r2SCAN, quasi-harmonic to first order run on BaSn3O4 in P-62c finished: thermal expansion coefficient along the c axis at 300 K calculated with r2SCAN = 11.0 10⁻⁶/K
r2SCAN, quasi-harmonic to first order run on MgGaO(BO3) in Pnma finished: thermal expansion coefficient along the c axis at 300 K calculated with r2SCAN = 2.9 10⁻⁶/K